Simulation summary

a-Al2O3 functionalized with OH at 7.2 groups/nm², surface Al atom (bonded to 5 O, and to O of the adsorbate; 2.0 Å below the adsorbate-free surface's top heavy atom) beside intact adsorbed RuCpEt(CO)2, 0.90 nm⁻² coverage by PBEsol ΔSCF on r²SCAN+rVV10 geometries (remark: its lab check passed, but had no case like this; one small patch, and a learned potential made the glass; the surface is metastable, as it has a lower form) -> Al 2p3/2 core-level shift with respect to the substrate line 0.79 eV